compound; symmetry; system; theory; result
Ag2SiTe4Zn; No. 121; -; r2SCAN+rVV10; volume per atom 29 Å^3/atom
CdP8Sn (-111) surface; No. 2; -; r2SCAN meta-GGA; work function φ 5.0 eV
rhombohedral LaAlO3; R-3c; -; r2SCAN, from the elastic constants; "longitudinal elastic wave velocity of the polycrystalline aggregate 7.31 km/s; polycrystalline transverse sound velocity 4.12 km/s; Debye characteristic temperature from elastic data 604 K"
ZnBiSb; P41212; -; HSE06 hybrid DFT; calculated electronic band gap 0.7 eV
HfIrLiSi; No. 216; temperature: 300; Boltzmann equation in PET-MAD, on a structure that the potential relaxed and DFT didn't; "off-diagonal share of the lattice thermal conductivity at 300 K in an MLIP-based BTE calculation 2.90 %; relative contribution of four-phonon processes to the scattering of heat-carrying modes at 300 K, from the Boltzmann transport equation with a machine-learned potential 5.3 %; cutoff MFP giving half of the total lattice thermal conductivity at 300 K by the BTE with a machine-learned force field 40.6 nm; a-axis lattice thermal conductivity at 300 K (BTE, machine-learned potential) 4.98 W/(m·K); BTE-calculated LTC along the b axis at 300 K using a machine-learning force field (MLFF) 4.98 W/(m·K); κ_L,c(300 K) from MLIP + phonon BTE 4.98 W/(m·K)"
aluminum orthoborate (100) surface; No. 9; -; r2SCAN meta-GGA; surface energy 1.0 J m-2
Na3CaFe2(PO4)3; P-1; -; r2SCAN+U; "shear modulus μ 46 GPa; Young's modulus 119 GPa"
Bi7Mo6O30Sc; No. 148; -; r2SCAN+U; volume per atom 13 Å^3/atom